Compound; Case; Method; Remark; ¹⁷O C_Q [MHz]; EFG asymmetry parameter η
InGaZnO4 in the amorphous state; "O atom (bonded to 3 In; 3.15 Å from the defect) at an O vacancy holding one H (charge +1; as H on metal; the missing O was bonded to 3 In and 1 Zn; nearest metals Zn at 2.1 Å, In at 2.1 Å, In at 2.6 Å, In at 2.8 Å and Ga at 3.0 Å)"; DFT (r2SCAN); "such values missed their lab check; a learned potential made the glass; the structure isn't a minimum in HSE06"; 5.72; 0.12